Calculated properties

formula	space group	case	theory	remark	result
anatase TiO2 (101) (bulk I41/amd, free-standing slab, 4 cation layers)	-	2×1 supercell, 1 NH3 adsorbed on each surface per 39 Å² cell	r2SCAN+rVV10	the same calculation in HSE06 missed its lab check; sensitive to the arrangement of H; the k-mesh can miss a band edge	ionisation potential from the bulk valence band maximum at the higher-vacuum-level face 5.78 eV; ionization energy from the bulk VBM at the surface with the lower vacuum level 5.75 eV
RuCp2 adsorbed on bare monoclinic HfO2(001)	-	0.95 intact molecules per nm²	rev-vdW-DF2//r2SCAN+rVV10	not checked against measurements; the surface is metastable, as it has a lower form; a bond of the surface opens	binding energy to the surface (negative if bound) -0.96 eV
amorphous-phase Si2N2O	-	one Ar atom, site of lowest insertion energy in one supercell, nearest atom of the unperturbed glass 2.65 Å from its center, tightest contact Ar–N 2.79 Å, thermal motion neglected	r2SCAN+rVV10	a learned potential made the glass; bonds of the glass change; counted from a lower form of the glass	Bader topological charge of Ar -0.03 e; max. atomic displ. (host atoms) 1.34 Å; distortion energy of the glass matrix 0.07 eV
silicon nitride	-	silicon recoil atom, β-Si3N4 lattice, 182 atoms, T = 0 K, one run, 35.7 eV primary knock-on atom with 4 bonds to N, launched about 3° off [10-10] at 51° to the vector to a bonded neighbour, aimed to miss the Si atom 2.8 Å ahead by 1.1 Å	r2SCAN molecular dynamics	-	PE at 37.35 fs, referenced to the perfect lattice 26.17 eV; PE at 57.41 fs, referenced to the perfect lattice 28.17 eV; PE at 83.81 fs, referenced to the perfect lattice 23.80 eV; PE at 125.07 fs, referenced to the perfect lattice 21.55 eV; PE at 185.96 fs, referenced to the perfect lattice 21.86 eV
W	Im-3m	-	RPBE + transition-state theory with r2SCAN vibrations	the same calculation in r2SCAN missed its lab check on diffusion in compounds, but not in pure metals	Arrhenius activation energy of the W net-transport diffusion coefficient (not the tracer one) at 300 °C 4.87 eV; log₁₀(D / cm² s⁻¹) for net W transport at 100 °C (non-tracer) -67.1; log₁₀(D / cm² s⁻¹) for net W transport at 300 °C (non-tracer) -44.1; log₁₀(D / cm² s⁻¹) for net W transport at 400 °C (non-tracer) -37.7
Er-substituted GaN in the rocksalt structure (Er cation-site fraction 41.7%)	-	σ = 0, single SQS configuration, Ga28Er20N48	GGA-PBEsol	not checked against measurements	cell length a 4.562 Å
NbSe3	P21/m	r2SCAN structure, axes b < a < c	LAK	without dispersion, so weakly bound layers or chains may lie too far apart	resistivity-mean free path product ρλ in the constant-λ approximation (from the orientationally averaged conductivity) 70.8 ×10⁻¹⁶ Ω m²
[TiOF(OH)3]²⁻ + HF ⇌ [TiOF2(OH)2]²⁻ + H2O in water	-	-	ωB97M-V/SMD//B3LYP-D4 with 12 explicit outer waters plus a DLPNO-CCSD(T) correction found without them	not checked against measurements, and ωB97M-V/SMD's mean absolute error on binding constants is 1.8 log units	log K value for the reaction at 25 °C 8.4
cobalt disilicide	#225	Co–vacancy pair on the Si sublattice	GGA-PBEsol	the same calculation in r2SCAN missed its lab check on diffusion in compounds; its lowest form is 2 × Si vacancy plus Co interstitial	E_f,eff (300 °C, stoichiometric composition) 4.73 eV
a-InGaO (In:Ga = 1:1)	-	O atom (bonded to 1 In and 2 Ga; 3.01 Å from the defect) at interstitial H (charge -1; as a hydroxyl; nearest metals Ga at 2.5 Å, In at 2.7 Å, Ga at 2.8 Å, In at 3.1 Å and Ga at 3.3 Å)	r²SCAN	such values missed their lab check; a learned potential made the glass; it may ionize in a larger cell; metals trap two of the electrons, and in HSE06 such forms are almost never as stable as charge +1; includes a lasting rearrangement of the glass	¹⁷O quadrupole coupling C_Q (eQV_zz/h) 3.96 MHz; asymmetry ηQ of the quadrupole coupling tensor 0.32
amorphous Al2O3 bearing 7.2 OH groups per square nanometer	-	Si atom (bonded to H and 3 N) of intact adsorbed SiH(NMe2)3, at a coverage of 0.90/nm²	r2SCAN on r2SCAN+rVV10 geometries	one small patch, and a learned potential made the glass; the surface is metastable, as it has a lower form	ground-state QTAIM charge of Si 2.94 e; QTAIM charge of Si in the presence of the core hole, including the hole's charge 2.68 e; core-hole-induced increase in the adsorbate's Bader electron count (overestimates CT) 0.11
the gas-phase ion-pair formation e⁻ + SiHFCl2 → SiFCl2⁺ + H⁻ + e⁻	-	-	B2GP-PLYP-D3(BJ)//ωB97X-D3(BJ)	not checked against measurements	thermochemical threshold Eth(0 K) 11.55 eV
iridium thermal ALD on an Ir(111) substrate with [Ir(Cp)(cod)] as precursor and CH3CH2I and H2 as first and second co-reactants	-	doses: 10 Pa for 2 s then 100 Pa for 10 s then 100 Pa for 10 s, with 5 s purges, cod: 1,5-cyclooctadiene	a mean-field microkinetic model on r2SCAN+rVV10//rev-vdW-DF2 (worse than guessing on published processes)	this model missed its lab check; the model has no sink for the precursor's carbon, so any that stays limits growth; self-limited growth	net Ir loading per cycle at T = 400 °C 1.3 atoms/nm²
IGZO	#10	substitutional iridium on the gallium site (IrGa), Ga and Zn ordered in rows, charge +1, spin 1/2, about Cs symmetry, nucleus: Ga with 5 O at 1.85 to 2.20 Å, 3.43 Å from the atom with the most spin, mean of 2 alike	HSE	-	⁶⁹Ga quadrupolar coupling constant CQ -14.2 MHz; asymmetry of the EFG tensor 0.80; spin-up minus spin-down electron count in the atom's Voronoi cell 0.012 electrons; s contribution to the site's PAW-sphere spin magnetisation 0.005 electrons; spin-up minus spin-down p occupation in the atom's PAW sphere 0.008 electrons; d-orbital spin population in the atom's PAW sphere 0.003 electrons
gas-phase reaction Zr(OMe)3(OiPr) → ZrH(OMe)3 + Me2CO	-	-	transition-state theory on PBE0-D3(BJ)//ωB97M-V	not checked against measurements; the saddle lies below the separated products	lg(k∞/s⁻¹) at T = 200 °C -8.0; lg(k∞/s⁻¹) at T = 300 °C -4.3; lg(k∞/s⁻¹) at T = 400 °C -1.6
OsHfSi	#46	r2SCAN-relaxed structure, c < a < b	GGA-PBEsol	-	ρλ along the a axis at constant λ 16.9 ×10⁻¹⁶ Ω m²; product of bulk resistivity and electron mean free path for current along b, with constant mean free path 66.3 ×10⁻¹⁶ Ω m²; resistivity–mean free path product for transport along c, constant-λ approximation 53.3 ×10⁻¹⁶ Ω m²; resistivity-mean free path product ρλ in the constant-λ approximation (from the orientationally averaged conductivity) 32.3 ×10⁻¹⁶ Ω m²